First-principles data

According to CCSD(T)//ωB97X-D3(BJ), the gas-phase DEA reaction C2F2 + e⁻ → C2F + F⁻ (parent molecule: difluoroacetylene) (remark: not checked against measurements) has a thermodynamic threshold (T = 0 K) of 2.01 eV.